When K₆AgSn₂ intermetallic in R3̄m, No. 166 is calculated with r2SCAN, the formation energy from the elements is -0.17 eV per atom.

We ran r2SCAN on spinel hafnium(IV) nitride and found that its principal component of the electric field gradient at the nitrogen site is -0.094 ×10²¹ V/m², its N quadrupolar asymmetry parameter η_Q is 0.00, its N NQCC (absolute value) is 0.047 MHz and its highest-frequency N NQR line is 0.035 MHz.